First-principles data

Formula & Symmetry & Theory & Result \\
\hline
As1 Bi1 Sb2 Se3 Te3 & Pm, no. 6 & PBE+D3(BJ) & mean distance from Bi to its 6 nearest neighbours 2.982 Å; mean distance from As to its 6 nearest neighbours 2.835 Å \\
monoclinic barium bismuth oxide & C2/m, no. 12 & r²SCAN & mean distance from Bi to its 6 nearest neighbours 2.213 Å \\
Bi2 Ge2 Te5 & Cm, no. 8 & PBEsol & mean distance from Bi to its 6 nearest neighbours 3.104 Å \\
Bi3 Sb1 Te6 & Pm, no. 6 & PBE+D3(BJ) & mean distance from Bi to its 6 nearest neighbours 3.148 Å; mean distance from Sb to its 6 nearest neighbours 3.090 Å \\